[PW6B95-D3(BJ)//ωB97X-D3(BJ)] the gas-phase oxidative addition Ir(MeCp) + CH4 → IrH(MeCp)(CH3) (remark: the same calculation in ωB97M-V missed its lab check on activation energies; a lower saddle may exist; one step's saddle wasn't found in DFT; strong spin-orbit coupling is left out): transition-state enthalpy at 298 K (relative to the separated reactants, singlet path, step 2 of 2) = -44.4 kJ/mol
[CCSD(T)//ωB97X-D3(BJ)] vapor-phase ligand metathesis of CuCl with AlH(CH3)2 giving CuH and Al(CH3)2Cl (remark: not checked against measurements; its basis overbinds saddles with such heavy atoms, so the barrier is probably too low): transition-state enthalpy at 298 K (relative to the separated reactants, singlet path, step 1 of 2) = -142.9 kJ/mol
[ωB97M-V//ωB97X-D3(BJ)] the gas-phase reaction Ru(C2H5)Cp(CO)2 + SiCl(OSiH3)3 → RuCpCl(CO)2 + Si(OSiH3)3(CH2CH3), second reactant: a molecular model of a chloride; surface modeled: silica (remark: not checked against measurements): transition-state enthalpy at 298 K (relative to the separated reactants, singlet path, step 1 of 2) = 159.8 kJ/mol
[r²SCAN-D4//ωB97X-D3(BJ)] gas-phase ligand exchange Ir(CH2CHCHCH2)Cp + AlH3 → IrH(CH2CHCHCH2) + AlH2Cp (remark: not checked against measurements; one step's saddle wasn't found in DFT): transition-state enthalpy at 298 K (relative to the separated reactants, singlet path, step 1 of 2) = 17.3 kJ/mol
[ωB97M-V//ωB97X-D3(BJ)] the gas-phase reaction HN(CH3)2 + SiCl(OSiH3)3 → HCl + Si(OSiH3)3(N(CH3)2), second reactant: a molecular model of a chloride; surface modeled: silica (remark: not checked against measurements): transition-state enthalpy at 298 K (relative to the separated reactants, singlet path, step 2 of 2) = -12.2 kJ/mol
[ωB97M-V//ωB97X-D3(BJ)] the gas-phase silylation Rh(C2H4)2Cp + SiH4 → Rh(C2H4)2(SiH3) + CpH (remark: not checked against measurements; a lower saddle may exist): transition-state enthalpy at 298 K (relative to the separated reactants, singlet path, step 2 of 2) = 122.2 kJ/mol
[r²SCAN-D4//ωB97X-D3(BJ)] gas-phase ligand exchange Ni(EtCp)2 + AlH3 → NiH(EtCp) + AlH2(EtCp) (remark: not checked against measurements): transition-state enthalpy at 298 K (relative to the separated reactants, triplet path, step 1 of 2) = -17.5 kJ/mol
[ωB97M-V//ωB97X-D3(BJ)] the gas-phase protolysis Ru(C2H5)Cp(CO)2 + HCOOH → Ru(HCOO)Cp(CO)2 + C2H6 (remark: this method missed its lab check on activation energies; one step's saddle wasn't found in DFT): transition-state enthalpy at 298 K (relative to the separated reactants, singlet path, step 1 of 2) = 99.4 kJ/mol
[PW6B95-D3(BJ)//ωB97X-D3(BJ)] gas-phase ligand exchange Rh(acac)(cod) + Al(CH3)3 → Rh(CH3)(cod) + Al(acac)(CH3)2, acac: acetylacetonate, cod: 1,5-cyclooctadiene (remark: not checked against measurements; one step's saddle wasn't found in DFT): transition-state enthalpy at 298 K (relative to the separated reactants, singlet path, step 2 of 2) = -91.2 kJ/mol
[PW6B95-D3(BJ)//ωB97X-D3(BJ)] gas-phase ligand exchange Ir(acac)(cod) + Si2H6 → IrH(cod) + CH3C(O)CHC(CH3)OSiH2SiH3, acac: acetylacetonate, cod: 1,5-cyclooctadiene (remark: not checked against measurements): transition-state enthalpy at 298 K (relative to the separated reactants, singlet path, step 1 of 2) = 10.1 kJ/mol
[CCSD(T)//ωB97X-D3(BJ)] gas-phase abstraction reaction of MoO2I2 with CH3 to give MoO2I and CH3I (remark: the same calculation in ωB97M-V missed its lab check on activation energies; the saddle lies below the separated products; part of the path wasn't followed, so the barrier may be higher; its basis overbinds saddles with such heavy atoms, so the barrier is probably too low): transition-state enthalpy at 298 K (relative to the separated reactants, doublet path) = 25.5 kJ/mol
[ωB97M-V//ωB97X-D3(BJ)] vapor-phase ligand metathesis of RuCl2(CO)3 with BH3 giving RuHCl(CO)3 and BH2Cl (remark: not checked against measurements): transition-state enthalpy at 298 K (relative to the separated reactants, singlet path, step 2 of 2) = -110.6 kJ/mol